Simulation summary

Calculations on Mg on Si's site next to Ti on Si's site in 4H-SiC [P63mc] (4H polytype, charge -1, C1 symmetry, local vibrational mode: the highest of 4, mostly of atoms other than the defect's Mg, in a phonon gap) with r2SCAN meta-GGA yield a fractional contribution to the mode kinetic energy from a C neighbour 2.08 Å away from the Mg of the defect of 0.34, a kinetic energy distribution (KED) fraction for one carbon atom in the vicinity of the defect of 0.20, a kinetic energy distribution (KED) fraction for one titanium atom in the vicinity of the defect of 0.02 and a kinetic energy distribution (KED) fraction for the Mg atom in the defect of 0.02.